First-principles data

| Compound | Symmetry | Case | Method | Remark | WF [eV] |
|---|---|---|---|---|---|
| Ni$_4$Pt$_5$ | - | (001)-cut slab, thickness ≈ 8 Å, indexed as {210} in the underlying cubic cell | DFT (LDA) | - | 4.93 |
| AlZnCuPd | - | (110)-cut slab, film thickness ~11 Å | hybrid DFT (HSE06) | - | 4.77 |
| InMg$_2$N | - | (11$\bar{2}$0)-cut slab, approximately 8 Å thick, indexed in the ordered unit cell, with Tl on the outermost In sites | DFT (PBEsol) | - | 3.72 |
| SrAu2Ga | P63/mmc | (11-20) surface, 11.3 Å film | r²SCAN+SOC | - | 3.62 |
| (11$\bar{2}$0)-oriented ordered InTe$_{0.5}$Se$_{0.5}$ surface | R$\bar{3}$m | 4.2 Å slab | DFT (r2SCAN) | - | 4.89 |
| (101)-oriented Nb$_4$TaSi$_3$ surface | I4/mcm | 9.0 Å slab | DFT (r2SCAN) | - | 3.97 |
| Ti3Ru | Cmcm | (010) surface, 4.4 Å film | r²SCAN+rVV10+SOC | - | 4.32 |
| NbNiSi2 | P4/nmm | (100) surface, 7.1 Å film | TM | - | 4.64 |
| Cr3B2 | P4/mbm | (101) surface, 7.6 Å film | DFT (LDA) | doubtful: the cells may be in different spin or electronic states, so their differences needn't come from the stated change | 4.13 |
| (001)-oriented Ga$_6$Ti$_5$Hf surface | Immm | 17.9 Å slab | HISS | - | 4.16 |
| AlPt$_2$ | - | (100)-cut slab, approximately 11 Å thick, with Au on the outermost Pt sites | HISS | - | 4.64 |
| (110)-oriented ZnCuRhHf surface | F$\bar{4}$3m | 8.7 Å slab | DFT (PBEsol) | - | 4.49 |
| (001)-oriented RhBa$_2$ surface | P4$_2$/mnm | 11.4 Å slab | r²SCAN+SOC | - | 2.24 |
| (010)-oriented Ga$_6$NiCo$_5$ surface | Cmmm | 12.0 Å slab | SOGGA | - | 4.83 |
| Au2Cu13 | P-1 | (100) surface, 10.7 Å film | BEEF-vdW | - | 4.66 |
| (110)-oriented NiMoNb$_2$ surface | P4/mmm | 9.1 Å slab | HISS | - | 4.47 |
| (11$\bar{2}$0)-oriented BiSnIn surface | P3m1 | 5.1 Å slab | hybrid DFT (HSE06) | doubtful | 3.73 |
| (10$\bar{1}$0)-oriented IrLaSb surface | P$\bar{6}$2m | 19.4 Å slab | hybrid DFT (HSE06) | - | 2.68 |
| PtVMoSe6 | Cm | sheet, 1 layer | hybrid DFT (HSE06) | doubtful | 5.75 |
| Mg3Ga2Al | Ibam | (010) surface, 7.1 Å film | DFT (r2SCAN) | - | 3.56 |
| (11$\bar{2}$0)-oriented Al$_2$ZnAu$_2$La surface | P$\bar{3}$m1 | 8.8 Å slab | hybrid DFT (HSE06) | - | 3.97 |
| MgZr4Rh5 | P4/mmm | (110) surface, 9.2 Å film | r²SCAN+rVV10 | - | 4.08 |
| La4As2TeS | Imma | (110) surface, 12.2 Å film | DFT (r2SCAN) | - | 2.69 |
| (110)-oriented CeSi$_2$ surface | I4$_1$/amd | 7.1 Å slab | r²SCAN+SOC | - | 3.71 |
| Al$_2$Ti$_6$O | - | (0001)-cut slab, approximately 9 Å thick, indexed in the ordered unit cell, with Zr on the outermost Ti sites | DFT (r2SCAN) | doubtful | 4.17 |
| (110)-oriented Hf$_3$P surface | I$\bar{4}$ | 15.0 Å slab | DFT (r2SCAN) | - | 3.33 |
| Ca2BiS | R-3m | (11-20) surface, 6.0 Å film | DFT (LDA) | - | 2.57 |
| (11$\bar{2}$0)-oriented AgAu$_2$RhSc$_4$ surface | R$\bar{3}$m | 9.4 Å slab | hybrid DFT (HSE06) | - | 3.51 |
| (10$\bar{1}$0)-oriented InAg surface | P6/mmm | 18.1 Å slab | OFR2 | - | 4.00 |
| UCoGe | Pnma | (010) surface, 4.3 Å film | PBEsol+SOC | - | 4.31 |
| (110)-oriented Ir$_5$WV$_4$ surface | P4/mmm | 5.8 Å slab | DFT (r2SCAN) | - | 4.89 |
| (010)-oriented GaPtLa$_2$ surface | P2$_1$/m | 10.8 Å slab | DFT (PBEsol) | - | 3.16 |